DFT results

GaBAs2 in P-4m2, no. 115 was studied in PET-OMAD-S (machine-learned potential), where its volume per atom equals 18 Å^3/atom.
L12 LuAl3 was studied in DFT (PBEsol), where its average distance an electron travels between collisions at 300 K equals 18.74 nm.